Simulation summary

Crystal, Space group, System, Method, Remark, Result
Mo, "Im-3m, no. 229", "randomly placed P atoms on Mo sites, 3.0 per 100 lattice sites", DFT-PBEsol, -, density ρ 10.3 g/cm³; volumetric strain with respect to the ideal crystal with an equal number of sites (error bar of at least 0.5 percentage points) -0.8 %
"Sc/Ta co-substituted ZrO2 (monoclinic, P21/c) with cation fractions of 3.12% and 3.12%, respectively", -, "stress-free, one quasi-random Zr30ScTaO64 cell", r2SCAN+rVV10, -, density ρ 5.928 g/cm³; effective IR-active phonon frequency 348 cm-1
wurtzite GaN with Ca on 8.33% of the cation sites and Zr on 8.33% of the cation sites, -, "(0001) film at 0% biaxial strain, one quasi-random Ga40Ca4Zr4N48 cell", r2SCAN+rVV10, -, "density ρ 5.712 g/cm³; ω_eff,⊥ of the polar phonons (⊥ c) 523 cm-1; ω_eff,∥ of the polar phonons (∥ c) 471 cm-1"
tetragonal P42/nmc HfO2 co-doped with Y on 6.25% of cation sites and F on 3.12% of anion sites, -, "stress-free, one quasi-random Hf30Y2O62F2 cell", r2SCAN+rVV10, "the tetragonal cell is distorted, and is tetragonal only on average; the atoms moved further after the cell was relaxed, which leaves some stress", density ρ 10.192 g/cm³
"monoclinic HfO2, space group P21/c, with Ce substituted on 6.25% of the cation sublattice", -, "clamped to the polar phase's (001) plane at +2% biaxial strain, in its own lowest orientation, one quasi-random Hf30Ce2O64 cell", r2SCAN+rVV10, -, density ρ 9.880 g/cm³; effective IR-active phonon frequency 337 cm-1
CoSi, "P213, no. 198", "randomly placed Ge atoms on Si sites, 3.1 per 100 lattice sites, or 6% of the Si sites", DFT-PBEsol, -, density ρ 7.01 g/cm³; volumetric strain with respect to the ideal crystal with an equal number of sites (error bar of at least 0.5 percentage points) 0.8 %
NbSi2, "P6222, no. 180", "randomly placed Nb vacancies, 3.2 per 100 lattice sites, or 10% of the Nb sites", DFT-PBEsol, -, density ρ 5.43 g/cm³; volumetric strain with respect to the ideal crystal with an equal number of sites (error bar of at least 0.5 percentage points) -0.9 %
RuAl, "Pm-3m, no. 221", "randomly placed S atoms on Al sites, 2.8 per 100 lattice sites, or 6% of the Al sites", DFT-PBEsol, -, density ρ 8.11 g/cm³; volumetric strain with respect to the ideal crystal with an equal number of sites (error bar of at least 0.5 percentage points) -0.4 %
Pca2₁ Hf0.5Zr0.5O2 with 6.25% Ge on the cation sites, -, "(111) film at -1% biaxial strain, one quasi-random Hf15Zr15Ge2O64 cell", r2SCAN+rVV10, -, density ρ 8.193 g/cm³; effective IR-active phonon frequency 303 cm-1
monoclinic (P21/c) HfO2 with Al on 12.5% of the cation sites and Ta on 12.5% of the cation sites, -, "stress-free, one quasi-random Hf24Al4Ta4O64 cell", r2SCAN+rVV10, -, density ρ 9.580 g/cm³; effective IR-active phonon frequency 341 cm-1
wurtzite GaN with Y on 16.7% of the cation sites, -, "(0001) film at -1% biaxial strain, one quasi-random Ga40Y8N48 cell", r2SCAN+rVV10, -, "density ρ 5.961 g/cm³; ω_eff,⊥ of the polar phonons (⊥ c) 526 cm-1; ω_eff,∥ of the polar phonons (∥ c) 477 cm-1"
"baddeleyite-type (P21/c) Hf0.5Zr0.5O2 with Sc substituting 6.25% of the cations, dopant-compensating vacancies on 1.56% of the O sites and additional uncompensated vacancies on 3.12% of the O sites", -, "stress-free, one quasi-random Hf15Zr15Sc2O61 cell", r2SCAN+rVV10, -, density ρ 7.690 g/cm³; effective IR-active phonon frequency 353 cm-1